First-principles data

According to harmonic transition-state theory on optB88-vdW//rev-vdW-DF2, the reaction HCOOH* → COOH* + H* on Mo(110) precovered with 10.7 O per nm² (1.12 nm² cell) (remark: the same calculation in rev-vdW-DF2 missed its lab check on clean surfaces' barriers; the layer has a lower arrangement that the search missed; the barrier may be far too high, as the path may not begin at the reactant's lowest pose; counts from the reactant's rearranged layer; the top may be too high, as its layer is in a higher form than the reactant's; any barrier to entering the layer is left out) has a log10 of the reaction probability per collision from the gas (300 °C, if the layer doesn't block it) of -1.5.
At the harmonic transition-state theory on rev-vdW-DF2 level, the surface reaction O₂(ads) → 2 O(ads) on Ru(0001) with 1.9 preadsorbed EtCp ligands per nm² (surface cell area 1.59 nm²) (remark: this method missed its lab check on clean surfaces' barriers; any barrier to entering the layer is left out; no saddle, as the path falls straight to the products) shows a log10 of the reaction probability per collision from the gas (300 °C, if the layer doesn't block it) of 0.0.
According to harmonic transition-state theory on rev-vdW-DF2, the bond-breaking step HCOOH* → HCOO* + hydrogen adatom on rhodium (111) with a preadsorbed CH₃C density of 4.0 nm⁻² (surface cell area 1.01 nm²) (remark: this method missed its lab check on clean surfaces' barriers; any barrier to entering the layer is left out) has a log10 of the reaction probability per collision from the gas (300 °C, if the layer doesn't block it) of 0.0.